Simulation summary

FeCo5 (Cmmm) by DFT-PBEsol → mean spin polarization of the phonon-limited electrical conductivity 92 %, max. current spin polarization P$_{max}$ over all directions (e–ph scattering only) 92 %, magnitude of the mean phonon-limited current spin polarization 92 %, phonon-limited resistivity along the most conductive direction at 300 K 2.32 μΩ-cm
Y$_{2}$Fe$_{12}$Co$_{5}$ (R$\bar{3}$m, No. 166) by DFT-PBEsol → mean spin polarization of the phonon-limited electrical conductivity 88 %, max. current spin polarization P$_{max}$ over all directions (e–ph scattering only) 90 %, magnitude of the mean phonon-limited current spin polarization 88 %, phonon-limited resistivity along the most conductive direction at 300 K 81.71 μΩ-cm
Fe$_{5}$Co (Cmmm, No. 65) by DFT-PBEsol → mean spin polarization of the phonon-limited electrical conductivity 41 %, max. current spin polarization P$_{max}$ over all directions (e–ph scattering only) 46 %, magnitude of the mean phonon-limited current spin polarization 41 %, phonon-limited resistivity along the most conductive direction at 300 K 7.53 μΩ-cm
GdNi$_{3}$ (R$\bar{3}$m, No. 166) by DFT-PBEsol → mean spin polarization of the phonon-limited electrical conductivity -46 %, max. current spin polarization P$_{max}$ over all directions (e–ph scattering only) 47 %, magnitude of the mean phonon-limited current spin polarization 46 %, phonon-limited resistivity along the most conductive direction at 300 K 54.22 μΩ-cm